Calculated properties

Calculations on a Zn atom (bonded to 4 O; 3.97 Å from the defect) at an O vacancy holding one H (charge +1; as H on metal; the missing O was bonded to 1 In, 1 Ga and 2 Zn; nearest metals Ga at 2.0 Å, Zn at 2.2 Å, Zn at 2.4 Å, In at 3.0 Å and Ga at 3.1 Å) in amorphous-phase InGaZnO₄ with DFT-r2SCAN (remark: not checked against measurements; a learned potential made the glass; without the cell's charged background, about 0.2 eV higher per unit of positive charge; with the core hole its sign may differ) yield a Zn 1s binding energy shift in the initial-state approximation, relative to the Zn mean in the pristine film of -0.23 eV and a change in the atom's initial-state Zn 1s binding energy on introducing the defect of 0.27 eV.